Calculated properties

| compound | space group | system | theory | remark | result |
|---|---|---|---|---|---|
| quartz (silicon dioxide) | P3221 | substitutional Mg on the Si site neighboring substitutional N on the O site | HSE | Mg_Si–N_O can rearrange into a lower defect | binding energy (positive if they attract) (Fermi level at mid-gap) 0.44 eV |
| m-hafnia | - | substitutional Ba on the Hf site neighboring substitutional Si on the Hf site | HSE | - | binding energy (positive if they attract) (Fermi level at mid-gap) 1.39 eV |
| HZO | Pc | substitutional La on the Hf site neighboring substitutional Mg on the Hf site, ordered alloy | r²SCAN | - | binding energy (positive if they attract) (La_Hf(-1) + Mg_Hf(-2) → La_Hf–Mg_Hf(-3)) -0.14 eV |
| monoclinic ZrO2 | P21/c | C on O's site next to interstitial F | PBE0 | C_O–F_i(+4) can rearrange into a lower defect; C_O–F_i can rearrange into a lower defect; F_i can rearrange into a lower defect | binding energy (positive if they attract) (C_O(+5) + F_i(-1) → C_O–F_i(+4)) 2.48 eV |
| gallium(III) nitride | - | substitutional Ca on the Ga site neighboring substitutional Zn on the Ga site | HSE | - | binding energy (positive if they attract) (Ca_Ga(0) + Zn_Ga(-1) → Ca_Ga–Zn_Ga(-1)) 0.40 eV; binding energy (positive if they attract) (Ca_Ga(-1) + Zn_Ga(-1) → Ca_Ga–Zn_Ga(-2)) -0.48 eV |
| 4H-silicon carbide | - | substitutional Al on the Si site neighboring the C self-interstitial | HSE | - | binding energy (positive if they attract) (Fermi level at the valence band's top) 1.49 eV; binding energy (positive if they attract) (Fermi level at mid-gap) 0.87 eV; binding energy (positive if they attract) (Fermi level at the conduction band's bottom) -0.54 eV; binding energy (positive if they attract) (between neutral defects) 2.28 eV |
| β-gallium(III) oxide | - | substitutional C on the O site neighboring substitutional Mg on the Ga site | PBE0 | the host may rearrange around C_O–Mg_Ga(+3) | binding energy (positive if they attract) (C_O(+4) + Mg_Ga(-1) → C_O–Mg_Ga(+3)) 1.04 eV |
| silicon | - | substitutional Ga dopant neighboring the Na interstitial | HSE | - | binding energy (positive if they attract) (Fermi level at the valence band's top) 0.63 eV; binding energy (positive if they attract) (Fermi level at mid-gap) 0.63 eV; binding energy (positive if they attract) (Fermi level at the conduction band's bottom) 0.63 eV; binding energy (positive if they attract) (between neutral defects) 1.77 eV |